LAK + Boltzmann transport with a constant mean free path gives C15 Al2Y (r2SCAN structure) (remark: the same calculation in r2SCAN missed its lab check) an initial slope dρ_H/dB of the ordinary Hall resistivity at 295 K (negative if electron-like) of 3.03 ×10⁻¹⁰ m³/C.
RPBE + Boltzmann transport with electron-phonon scattering predicts that L1₂-ordered AgPt3 (remark: the same calculation in r2SCAN missed its lab check on Hall coefficients for a constant mean free path) has an initial slope dρ_H/dB of the ordinary Hall resistivity at 295 K (negative if electron-like) of -1.77 ×10⁻¹⁰ m³/C and a 295 K carrier Hall mobility (phonon scattering only) of 18 cm² V⁻¹ s⁻¹.
HSE06 + Boltzmann transport with a constant mean free path predicts that InPd2Y (Fm-3m) (r2SCAN structure) (remark: the same calculation in r2SCAN missed its lab check; the lattice has imaginary phonons at 295 K in one or more functionals; the mean Hall coefficient's sign depends on the scattering that is assumed) has an initial slope dρ_H/dB of the ordinary Hall resistivity at 295 K (negative if electron-like) of 0.871 ×10⁻¹⁰ m³/C.
r²SCAN + Boltzmann transport with a constant mean free path predicts that PdSe2Tl2 (Pbam) (r2SCAN structure, axes c < a < b) (remark: this method missed its lab check; without dispersion, so weakly bound layers or chains may lie too far apart; its Fermi surface is small, so slight doping could change this greatly; it has a gap, or nearly one, in some functional, so may be no metal; so anisotropic that a polycrystal's value can lie far from the mean) has a low-field ordinary Hall constant at 295 K for a field applied along the a direction (positive if hole-like) of -273 ×10⁻¹⁰ m³/C, an ordinary low-field Hall coefficient R_H for B ∥ b at 295 K (negative for electrons) of -1530 ×10⁻¹⁰ m³/C, an initial slope dρ_H/dB of the ordinary Hall resistivity at 295 K for B ∥ c (negative if electron-like) of -215 ×10⁻¹⁰ m³/C and an ordinary Hall effect (OHE) coefficient averaged over orientations at 295 K (weak field, negative for electrons) of -672 ×10⁻¹⁰ m³/C.
HSE06 + Boltzmann transport with a constant relaxation time predicts that antiperovskite Sc3InC (Pm-3m) (r2SCAN structure) (remark: the same calculation in r2SCAN missed its lab check on Hall coefficients for a constant mean free path; its Fermi surface is small, so slight doping could change this greatly) has an initial slope dρ_H/dB of the ordinary Hall resistivity at 295 K (negative if electron-like) of -131 ×10⁻¹⁰ m³/C.
r²SCAN + Boltzmann transport with a constant relaxation time predicts that LiPdGa2 (Fm-3m) (r2SCAN structure) (remark: this method missed its lab check on Hall coefficients for a constant mean free path) has an initial slope dρ_H/dB of the ordinary Hall resistivity at 295 K (negative if electron-like) of 1.25 ×10⁻¹⁰ m³/C.
LAK + Boltzmann transport with a constant mean free path predicts that S6SnTa3 (P6_3/mcm) (r2SCAN structure) (remark: the same calculation in r2SCAN missed its lab check; so anisotropic that a polycrystal's value can lie far from the mean) has a low-field ordinary Hall constant at 295 K for a field applied along the a direction (positive if hole-like) of 10.5 ×10⁻¹⁰ m³/C, an initial slope dρ_H/dB of the ordinary Hall resistivity at 295 K for B ∥ c (negative if electron-like) of 15.9 ×10⁻¹⁰ m³/C and an ordinary Hall effect (OHE) coefficient averaged over orientations at 295 K (weak field, negative for electrons) of 12.3 ×10⁻¹⁰ m³/C.
r²SCAN + Boltzmann transport with a constant relaxation time predicts that FePTa (Pnma) (r2SCAN structure, axes b < a < c) (remark: this method missed its lab check on Hall coefficients for a constant mean free path) has a low-field ordinary Hall constant at 295 K for a field applied along the a direction (positive if hole-like) of -8.52 ×10⁻¹⁰ m³/C, an ordinary low-field Hall coefficient R_H for B ∥ b at 295 K (negative for electrons) of 1.15 ×10⁻¹⁰ m³/C, an initial slope dρ_H/dB of the ordinary Hall resistivity at 295 K for B ∥ c (negative if electron-like) of -12.6 ×10⁻¹⁰ m³/C and an ordinary Hall effect (OHE) coefficient averaged over orientations at 295 K (weak field, negative for electrons) of -6.64 ×10⁻¹⁰ m³/C.
r²SCAN + SOC + Boltzmann transport with a constant mean free path gives OZr3 (R32) (r2SCAN structure) (remark: the same calculation in r2SCAN missed its lab check; so anisotropic that a polycrystal's value can lie far from the mean) a low-field ordinary Hall constant at 295 K for a field applied along the a direction (positive if hole-like) of -5.69 ×10⁻¹⁰ m³/C, an initial slope dρ_H/dB of the ordinary Hall resistivity at 295 K for B ∥ c (negative if electron-like) of 0.684 ×10⁻¹⁰ m³/C and an ordinary Hall effect (OHE) coefficient averaged over orientations at 295 K (weak field, negative for electrons) of -3.57 ×10⁻¹⁰ m³/C.
LAK + Boltzmann transport with a constant mean free path gives Al5Br2La4 (Cmmm) (r2SCAN structure, axes c < a < b) (remark: the same calculation in r2SCAN missed its lab check; so anisotropic that a polycrystal's value can lie far from the mean) a low-field ordinary Hall constant at 295 K for a field applied along the a direction (positive if hole-like) of -11.5 ×10⁻¹⁰ m³/C, an ordinary low-field Hall coefficient R_H for B ∥ b at 295 K (negative for electrons) of -7.80 ×10⁻¹⁰ m³/C, an initial slope dρ_H/dB of the ordinary Hall resistivity at 295 K for B ∥ c (negative if electron-like) of -12.6 ×10⁻¹⁰ m³/C and an ordinary Hall effect (OHE) coefficient averaged over orientations at 295 K (weak field, negative for electrons) of -10.6 ×10⁻¹⁰ m³/C.
LAK + Boltzmann transport with a constant relaxation time predicts that RuSiTi (Ima2) (r2SCAN structure, axes c < a < b) (remark: the same calculation in r2SCAN missed its lab check on Hall coefficients for a constant mean free path; a component's sign depends on the scattering that is assumed; so anisotropic that a polycrystal's value can lie far from the mean) has a low-field ordinary Hall constant at 295 K for a field applied along the a direction (positive if hole-like) of -4.88 ×10⁻¹⁰ m³/C, an ordinary low-field Hall coefficient R_H for B ∥ b at 295 K (negative for electrons) of 8.58 ×10⁻¹⁰ m³/C, an initial slope dρ_H/dB of the ordinary Hall resistivity at 295 K for B ∥ c (negative if electron-like) of -4.92 ×10⁻¹⁰ m³/C and an ordinary Hall effect (OHE) coefficient averaged over orientations at 295 K (weak field, negative for electrons) of -0.406 ×10⁻¹⁰ m³/C.
r²SCAN + Boltzmann transport with a constant mean free path predicts that AgMo6S8 (R-3) (r2SCAN structure) (remark: this method missed its lab check; the bands' parts of the mean Hall coefficient nearly cancel, so unequal scattering could change even its sign) has a low-field ordinary Hall constant at 295 K for a field applied along the a direction (positive if hole-like) of -0.040 ×10⁻¹⁰ m³/C, an initial slope dρ_H/dB of the ordinary Hall resistivity at 295 K for B ∥ c (negative if electron-like) of -0.783 ×10⁻¹⁰ m³/C and an ordinary Hall effect (OHE) coefficient averaged over orientations at 295 K (weak field, negative for electrons) of -0.287 ×10⁻¹⁰ m³/C.
PBEsol + Boltzmann transport with a constant mean free path gives Bi2Hf (Pnnm) (r2SCAN structure, axes c < a < b) (remark: the same calculation in r2SCAN missed its lab check; without dispersion, so weakly bound layers or chains may lie too far apart; the mean Hall coefficient's sign depends on the scattering that is assumed; so anisotropic that a polycrystal's value can lie far from the mean) a low-field ordinary Hall constant at 295 K for a field applied along the a direction (positive if hole-like) of 25.0 ×10⁻¹⁰ m³/C, an ordinary low-field Hall coefficient R_H for B ∥ b at 295 K (negative for electrons) of 6.87 ×10⁻¹⁰ m³/C, an initial slope dρ_H/dB of the ordinary Hall resistivity at 295 K for B ∥ c (negative if electron-like) of -0.382 ×10⁻¹⁰ m³/C and an ordinary Hall effect (OHE) coefficient averaged over orientations at 295 K (weak field, negative for electrons) of 10.5 ×10⁻¹⁰ m³/C.
r²SCAN + SOC + Boltzmann transport with a constant relaxation time predicts that silver subfluoride (Ag2F) (P-3m1) (r2SCAN structure) (remark: the same calculation in r2SCAN missed its lab check on Hall coefficients for a constant mean free path; so anisotropic that a polycrystal's value can lie far from the mean) has a low-field ordinary Hall constant at 295 K for a field applied along the a direction (positive if hole-like) of -5.87 ×10⁻¹⁰ m³/C, an initial slope dρ_H/dB of the ordinary Hall resistivity at 295 K for B ∥ c (negative if electron-like) of -2.86 ×10⁻¹⁰ m³/C and an ordinary Hall effect (OHE) coefficient averaged over orientations at 295 K (weak field, negative for electrons) of -4.87 ×10⁻¹⁰ m³/C.
r²SCAN + Boltzmann transport with a constant relaxation time predicts that silver(I) orthoborate (Ag3BO3) (R32) (r2SCAN structure) (remark: this method missed its lab check on Hall coefficients for a constant mean free path; the lattice has imaginary phonons at 295 K in one or more functionals; a component's sign depends on the scattering that is assumed) has a low-field ordinary Hall constant at 295 K for a field applied along the a direction (positive if hole-like) of -115 ×10⁻¹⁰ m³/C, an initial slope dρ_H/dB of the ordinary Hall resistivity at 295 K for B ∥ c (negative if electron-like) of -150 ×10⁻¹⁰ m³/C and an ordinary Hall effect (OHE) coefficient averaged over orientations at 295 K (weak field, negative for electrons) of -126 ×10⁻¹⁰ m³/C.
PBEsol + Boltzmann transport with a constant relaxation time gives Pd5ZnSe (P4/mmm) (r2SCAN structure) (remark: the same calculation in r2SCAN missed its lab check on Hall coefficients for a constant mean free path; a component's sign depends on the scattering that is assumed) a low-field ordinary Hall constant at 295 K for a field applied along the a direction (positive if hole-like) of 3.69 ×10⁻¹⁰ m³/C, an initial slope dρ_H/dB of the ordinary Hall resistivity at 295 K for B ∥ c (negative if electron-like) of 4.45 ×10⁻¹⁰ m³/C and an ordinary Hall effect (OHE) coefficient averaged over orientations at 295 K (weak field, negative for electrons) of 3.95 ×10⁻¹⁰ m³/C.
r²SCAN + SOC + Boltzmann transport with a constant mean free path predicts that AsCV2 (P6_3/mmc) (r2SCAN structure) (remark: the same calculation in r2SCAN missed its lab check) has a low-field ordinary Hall constant at 295 K for a field applied along the a direction (positive if hole-like) of -1.00 ×10⁻¹⁰ m³/C, an initial slope dρ_H/dB of the ordinary Hall resistivity at 295 K for B ∥ c (negative if electron-like) of -2.81 ×10⁻¹⁰ m³/C and an ordinary Hall effect (OHE) coefficient averaged over orientations at 295 K (weak field, negative for electrons) of -1.60 ×10⁻¹⁰ m³/C.
LAK + Boltzmann transport with a constant relaxation time predicts that Cu2Sn2Sr (C2/m) (r2SCAN structure, axes b < c < a) (remark: the same calculation in r2SCAN missed its lab check on Hall coefficients for a constant mean free path) has an ordinary Hall effect (OHE) coefficient averaged over orientations at 295 K (weak field, negative for electrons) of 1.67 ×10⁻¹⁰ m³/C.
PBEsol + Boltzmann transport with electron-phonon scattering predicts that ruthenium metal (Ru) (remark: the same calculation in r2SCAN missed its lab check on Hall coefficients for a constant mean free path) has a low-field ordinary Hall constant at 295 K for a field applied along the a direction (positive if hole-like) of 1.76 ×10⁻¹⁰ m³/C, an initial slope dρ_H/dB of the ordinary Hall resistivity at 295 K for B ∥ c (negative if electron-like) of 1.80 ×10⁻¹⁰ m³/C, an ordinary Hall effect (OHE) coefficient averaged over orientations at 295 K (weak field, negative for electrons) of 1.77 ×10⁻¹⁰ m³/C and a lattice-scattering-limited Hall mobility at 295 K based on averages over directions of 30 cm² V⁻¹ s⁻¹.
LAK + Boltzmann transport with a constant mean free path gives In4Sr (I4/mmm) (r2SCAN structure) (remark: the same calculation in r2SCAN missed its lab check; so anisotropic that a polycrystal's value can lie far from the mean) a low-field ordinary Hall constant at 295 K for a field applied along the a direction (positive if hole-like) of 7.79 ×10⁻¹⁰ m³/C, an initial slope dρ_H/dB of the ordinary Hall resistivity at 295 K for B ∥ c (negative if electron-like) of 13.3 ×10⁻¹⁰ m³/C and an ordinary Hall effect (OHE) coefficient averaged over orientations at 295 K (weak field, negative for electrons) of 9.63 ×10⁻¹⁰ m³/C.
r²SCAN + SOC + Boltzmann transport with a constant mean free path predicts that HfOsSi (Ima2) (r2SCAN structure, axes c < a < b) (remark: the same calculation in r2SCAN missed its lab check; so anisotropic that a polycrystal's value can lie far from the mean) has a low-field ordinary Hall constant at 295 K for a field applied along the a direction (positive if hole-like) of 9.44 ×10⁻¹⁰ m³/C, an ordinary low-field Hall coefficient R_H for B ∥ b at 295 K (negative for electrons) of 4.39 ×10⁻¹⁰ m³/C, an initial slope dρ_H/dB of the ordinary Hall resistivity at 295 K for B ∥ c (negative if electron-like) of -5.95 ×10⁻¹⁰ m³/C and an ordinary Hall effect (OHE) coefficient averaged over orientations at 295 K (weak field, negative for electrons) of 2.62 ×10⁻¹⁰ m³/C.
PBEsol + Boltzmann transport with a constant relaxation time predicts that C15 Mo2Zr (r2SCAN structure) (remark: the same calculation in r2SCAN missed its lab check on Hall coefficients for a constant mean free path) has an initial slope dρ_H/dB of the ordinary Hall resistivity at 295 K (negative if electron-like) of 1.25 ×10⁻¹⁰ m³/C.
r²SCAN + Boltzmann transport with a constant mean free path gives CsCl-type TlY (r2SCAN structure) (remark: this method missed its lab check; the bands' parts of the mean Hall coefficient nearly cancel, so unequal scattering could change even its sign) an initial slope dρ_H/dB of the ordinary Hall resistivity at 295 K (negative if electron-like) of -2.17 ×10⁻¹⁰ m³/C.
HSE06 + Boltzmann transport with a constant relaxation time predicts that AlCY3 (Pm-3m) (r2SCAN structure) (remark: the same calculation in r2SCAN missed its lab check on Hall coefficients for a constant mean free path; its Fermi surface is small, so slight doping could change this greatly) has an initial slope dρ_H/dB of the ordinary Hall resistivity at 295 K (negative if electron-like) of -202 ×10⁻¹⁰ m³/C.
r²SCAN + SOC + Boltzmann transport with a constant relaxation time gives CoPdP (P4/nmm) (r2SCAN structure) (remark: the same calculation in r2SCAN missed its lab check on Hall coefficients for a constant mean free path; the mean Hall coefficient's sign depends on the scattering that is assumed) a low-field ordinary Hall constant at 295 K for a field applied along the a direction (positive if hole-like) of 10.7 ×10⁻¹⁰ m³/C, an initial slope dρ_H/dB of the ordinary Hall resistivity at 295 K for B ∥ c (negative if electron-like) of -1.93 ×10⁻¹⁰ m³/C and an ordinary Hall effect (OHE) coefficient averaged over orientations at 295 K (weak field, negative for electrons) of 6.47 ×10⁻¹⁰ m³/C.
HSE06 + Boltzmann transport with a constant relaxation time gives LuOs2Si2 (I4/mmm) (r2SCAN structure) (remark: the same calculation in r2SCAN missed its lab check on Hall coefficients for a constant mean free path) a low-field ordinary Hall constant at 295 K for a field applied along the a direction (positive if hole-like) of 2.01 ×10⁻¹⁰ m³/C, an initial slope dρ_H/dB of the ordinary Hall resistivity at 295 K for B ∥ c (negative if electron-like) of 1.46 ×10⁻¹⁰ m³/C and an ordinary Hall effect (OHE) coefficient averaged over orientations at 295 K (weak field, negative for electrons) of 1.83 ×10⁻¹⁰ m³/C.
HSE06 + Boltzmann transport with a constant relaxation time gives Ga3Nb (I4/mmm) (r2SCAN structure) (remark: the same calculation in r2SCAN missed its lab check on Hall coefficients for a constant mean free path) a low-field ordinary Hall constant at 295 K for a field applied along the a direction (positive if hole-like) of -35.7 ×10⁻¹⁰ m³/C, an initial slope dρ_H/dB of the ordinary Hall resistivity at 295 K for B ∥ c (negative if electron-like) of 65.4 ×10⁻¹⁰ m³/C and an ordinary Hall effect (OHE) coefficient averaged over orientations at 295 K (weak field, negative for electrons) of -1.99 ×10⁻¹⁰ m³/C.
r²SCAN + SOC + Boltzmann transport with a constant mean free path predicts that Hg3Sr (P6_3/mmc) (r2SCAN structure) (remark: the same calculation in r2SCAN missed its lab check; a component's sign depends on the scattering that is assumed) has a low-field ordinary Hall constant at 295 K for a field applied along the a direction (positive if hole-like) of -3.87 ×10⁻¹⁰ m³/C, an initial slope dρ_H/dB of the ordinary Hall resistivity at 295 K for B ∥ c (negative if electron-like) of 1.67 ×10⁻¹⁰ m³/C and an ordinary Hall effect (OHE) coefficient averaged over orientations at 295 K (weak field, negative for electrons) of -2.02 ×10⁻¹⁰ m³/C.
r²SCAN + Boltzmann transport with a constant relaxation time predicts that AsPb2Pd3 (Cmc2_1) (r2SCAN structure, axes c < b < a) (remark: this method missed its lab check on Hall coefficients for a constant mean free path) has a low-field ordinary Hall constant at 295 K for a field applied along the a direction (positive if hole-like) of -3.59 ×10⁻¹⁰ m³/C, an ordinary low-field Hall coefficient R_H for B ∥ b at 295 K (negative for electrons) of -1.58 ×10⁻¹⁰ m³/C, an initial slope dρ_H/dB of the ordinary Hall resistivity at 295 K for B ∥ c (negative if electron-like) of -4.44 ×10⁻¹⁰ m³/C and an ordinary Hall effect (OHE) coefficient averaged over orientations at 295 K (weak field, negative for electrons) of -3.20 ×10⁻¹⁰ m³/C.
r²SCAN + SOC + Boltzmann transport with a constant mean free path gives PdYZn (Pnma) (r2SCAN structure, axes b < a < c) (remark: the same calculation in r2SCAN missed its lab check; so anisotropic that a polycrystal's value can lie far from the mean) a low-field ordinary Hall constant at 295 K for a field applied along the a direction (positive if hole-like) of 2.12 ×10⁻¹⁰ m³/C, an ordinary low-field Hall coefficient R_H for B ∥ b at 295 K (negative for electrons) of 1.96 ×10⁻¹⁰ m³/C, an initial slope dρ_H/dB of the ordinary Hall resistivity at 295 K for B ∥ c (negative if electron-like) of 2.56 ×10⁻¹⁰ m³/C and an ordinary Hall effect (OHE) coefficient averaged over orientations at 295 K (weak field, negative for electrons) of 2.21 ×10⁻¹⁰ m³/C.
LAK + Boltzmann transport with a constant relaxation time predicts that La5Ru2 (C2/c) (r2SCAN structure, axes b < c < a) (remark: the same calculation in r2SCAN missed its lab check on Hall coefficients for a constant mean free path) has an ordinary Hall effect (OHE) coefficient averaged over orientations at 295 K (weak field, negative for electrons) of 0.526 ×10⁻¹⁰ m³/C.
PBEsol + Boltzmann transport with a constant relaxation time gives Bi2Ni (C2/m) (r2SCAN structure, axes b < c < a) (remark: the same calculation in r2SCAN missed its lab check on Hall coefficients for a constant mean free path; the mean Hall coefficient's sign depends on the scattering that is assumed) an ordinary Hall effect (OHE) coefficient averaged over orientations at 295 K (weak field, negative for electrons) of -0.414 ×10⁻¹⁰ m³/C.